formula & symmetry & method & result & experimental value \\
\hline
As1 Ba3 N1 & No. 194 & r²SCAN+rVV10 & volumetric mass density 5.58 g/cm³; energy relative to competing phases -62 meV atom⁻¹; crystal binding energy relative to isolated atoms 3.98 eV per atom & - \\
SrNiSb & I41md & r2SCAN & volumetric mass density 5.97 g/cm³; energy relative to competing phases 78 meV atom⁻¹; crystal binding energy relative to isolated atoms 3.70 eV per atom; electronic DOS g(E$_F$) 0.56 per eV per atom & - \\
Nd2 O2 S3 Ti1 & No. 12 & r2SCAN & volumetric mass density 4.87 g/cm³ & - \\
Ge2 Sr5 Tl1 & No. 140 & r2SCAN & volumetric mass density 4.66 g/cm³; crystal binding energy relative to isolated atoms 2.94 eV per atom & - \\
Cr2 Fe1 Se4 & No. 12 & r2SCAN & volumetric mass density 5.81 g/cm³; energy relative to competing phases 23 meV atom⁻¹; crystal binding energy relative to isolated atoms 3.80 eV per atom & density 5.71 g/cm³ (monoclinic, NiAs-related, X-ray) \\
B2 Na3 Pt7 & No. 166 & r2SCAN & volumetric mass density 12.61 g/cm³; energy relative to competing phases 30 meV atom⁻¹; crystal binding energy relative to isolated atoms 5.07 eV per atom; electronic DOS g(E$_F$) 0.42 per eV per atom & - \\
Ge1 Li1 & No. 10 & r2SCAN & volumetric mass density 4.25 g/cm³; energy relative to competing phases 51 meV atom⁻¹; crystal binding energy relative to isolated atoms 2.98 eV per atom; electronic DOS g(E$_F$) 0.23 per eV per atom & Ge1 Li1 (I41/a): density 3.75 g/cm³ \\
Sb3 Sn1 U2 Zr3 & No. 193 & r2SCAN & volumetric mass density 9.74 g/cm³; crystal binding energy relative to isolated atoms 4.96 eV per atom; electronic DOS g(E$_F$) 0.787 per eV per atom & - \\
GeO2 & P-3m1 & r²SCAN+rVV10 & volumetric mass density 5.38 g/cm³; crystal binding energy relative to isolated atoms 4.96 eV per atom & GeO2 (amorphous, vitreous): density 3.637 g/cm³ (298 K); GeO2 (rutile, P42/mnm): cohesive energy 340.9 kcal/mol \\
Ag1 Rh1 S2 & No. 166 & r2SCAN & volumetric mass density 5.91 g/cm³; energy relative to competing phases -27 meV atom⁻¹; crystal binding energy relative to isolated atoms 4.02 eV per atom & - \\
Ca1 Cl6 Li2 Mg1 & No. 15 & r2SCAN & volumetric mass density 2.07 g/cm³; energy relative to competing phases 27 meV atom⁻¹; crystal binding energy relative to isolated atoms 3.75 eV per atom & - \\
Al7 K2 & No. 164 & r2SCAN & volumetric mass density 2.20 g/cm³; energy relative to competing phases 152 meV atom⁻¹; crystal binding energy relative to isolated atoms 2.85 eV per atom; electronic DOS g(E$_F$) 0.38 per eV per atom & - \\